Simulation summary

## hydroxylated (-111) surface of monoclinic HfO2 with 2.3 terminal OH/nm² and 2.3 bridging OH/nm², band of the skeletal bend at S bonded to C and three O (the lower in wavenumber of 2 such; 2 modes per cell) at the reacting site after the step OH* + MeSO3H → O3SMe* + H2O, cell area 1.3 nm²
r2SCAN+rVV10 results
remark: such values missed their lab check in r2SCAN+rVV10; the product may have lower forms
lowest harmonic frequency in the band: 374 1/cm
harmonic wavenumber of the highest mode in the band: 407 1/cm

## hydroxylated α-Al2O3(0001) slab bearing 15.3 bridging OH per square nanometer of surface, band of the rock of CH3 bonded to Si (the 2nd highest in wavenumber of 3 such; 2 modes per cell) at the reacting site before the step O-SiMe3* + ZnEt2 → O-ZnEt* + SiMe3Et (earlier: SiMe3(NMe2) binds at O-H and loses NMe2 as HNMe2), cell area 1.4 nm²
r2SCAN+rVV10 results
remark: such values missed their lab check in r2SCAN+rVV10
lowest harmonic frequency in the band: 755 1/cm
harmonic wavenumber of the highest mode in the band: 761 1/cm

## (101) surface of α-cristobalite SiO2 with 4.9 Q³ silanols/nm², band of the bend of OH bonded to Si (mixed with the Si-O stretch of OH bonded to Si; motion of the slab's own bonds; 3 modes per cell) at the reacting site after the step Ga-O-H* + HfCl4 → Ga-O-HfCl3* + HCl (earlier: GaMe3 binds at O-H and loses Me as CH4, then H2O replaces the grafted group's Me with OH, releasing CH4 (twice)), cell area 1.6 nm²
r2SCAN+rVV10 results
remark: such values missed their lab check in r2SCAN+rVV10; the product may have lower forms
lowest harmonic frequency in the band: 861 1/cm
harmonic wavenumber of the highest mode in the band: 900 1/cm

## SH/H-terminated Ge(100)-(2×1) (one of each per dimer, all SH on the same side of the dimer row), band of the antisymmetric deformation of CH3 bonded to Si (6 modes per cell) at the reacting site after the step S-H* + SiMe3(NMe2) → S-SiMe3* + HNMe2, cell area 1.3 nm²
r2SCAN+rVV10 results
remark: the product may have lower forms
lowest harmonic frequency in the band: 1425 1/cm
harmonic wavenumber of the highest mode in the band: 1452 1/cm
harmonic vibrational wavenumber for light polarised along the surface normal: 1438 1/cm
harmonic vibrational wavenumber for polarisation in the surface plane: 1433 1/cm

## pristine Ru(0001) slab, band of the antisymmetric deformation of CH3 bonded to Pt (6 modes per cell) at the reacting site after the step Pt(MeCp)Me3 → C9H15Pt* + H* (Pt(MeCp)Me3 dissociates at a C-H bond of the ring's methyl), cell area 1.0 nm²
r2SCAN+rVV10 results
remark: such values missed their lab check in r2SCAN+rVV10; the product may have lower forms
lowest harmonic frequency in the band: 1432 1/cm
harmonic wavenumber of the highest mode in the band: 1462 1/cm

## a-InGaZnO4 (6.9 OH/nm²), band of the antisymmetric C-H stretch of CH3 bonded to Ga (2 modes per cell) at the reacting site after the step O-GaMe2* + H2O → O-GaMe(OH)* + CH4 (earlier: GaMe3 binds at O-H and loses Me as CH4), cell area 1.2 nm²
r2SCAN+rVV10 results
remark: such values missed their lab check in r2SCAN+rVV10; one small patch, and a learned potential made the glass; the product may have lower forms
lowest harmonic frequency in the band: 3125 1/cm
harmonic wavenumber of the highest mode in the band: 3131 1/cm

## a-Si3N4 with NH2 and NH surface densities of 4.3 and 4.3 nm⁻², band of the umbrella of CH3 bonded to Si (3 modes per cell) at the reacting site after the step N-H* + SiMe3(NMe2) → N-SiMe3* + HNMe2, cell area 1.2 nm²
r2SCAN+rVV10 results
remark: such values missed their lab check in r2SCAN+rVV10; one small patch, and a learned potential made the glass; the product may have lower forms
lowest harmonic frequency in the band: 1246 1/cm
harmonic wavenumber of the highest mode in the band: 1265 1/cm
harmonic vibrational wavenumber for light polarised along the surface normal: 1263 1/cm
harmonic vibrational wavenumber for polarisation in the surface plane: 1253 1/cm

## otherwise H-covered Si(110), band of the bend of SiH bonded to three Si (8 modes per cell) beside the reacting site before the step GaCl3(g) → GaCl2* + Cl* (at two bonded surface atoms (bare Si and bare Si)), 1.3 nm² cell
r2SCAN+rVV10 results
lowest harmonic frequency in the band: 605 1/cm
harmonic wavenumber of the highest mode in the band: 643 1/cm